PBEsol gives Y3Au4Ga2 (C2/m, no. 12) a density of states within about 0.2 eV of the Fermi level of 0.488 states/eV per atom, a shear modulus (Hill average) of 43.30 GPa, a Young's modulus (Hill average) of 113.9 GPa, a Poisson's ratio (Hill average) of 0.316, a longitudinal speed of sound in a polycrystal of 3.852 km/s and a transverse speed of sound in a polycrystal of 2.000 km/s.
r2SCAN predicts that a (010)-oriented surface of Zr5C4N (Immm, no. 71) (9.3 Å slab) has a density of states within about 0.2 eV of the Fermi level of 0.213 states/eV per atom.
LDA gives a (001)-oriented surface of Pt4NiCu4 (I4/mmm, no. 139) (7.3 Å slab) a density of states within about 0.2 eV of the Fermi level of 1.083 states/eV per atom.
r2SCAN predicts that the (10-10) surface of Ga3Bi (P63/mmc) (5.7 Å film) (remark: doubtful) has a density of states within about 0.2 eV of the Fermi level of 0.378 states/eV per atom.
HSE06 predicts that a (100)-oriented surface of Hf5CN4 (C2/m, no. 12) (18.5 Å slab) has a density of states within about 0.2 eV of the Fermi level of 0.219 states/eV per atom.
r2SCAN gives the (100) surface of SrCuIn3 (I4mm) (6.7 Å film) a density of states within about 0.2 eV of the Fermi level of 0.527 states/eV per atom.
rev-vdW-DF2 predicts that a (10-10)-oriented surface of Mg2Ir3Sb (P-3m1, no. 164) (15.3 Å slab) has a density of states within about 0.2 eV of the Fermi level of 0.380 states/eV per atom.
HSE06 predicts that the (10-10) surface of Y3PdAl5 (P-62m) (18.1 Å film) has a density of states within about 0.2 eV of the Fermi level of 0.436 states/eV per atom.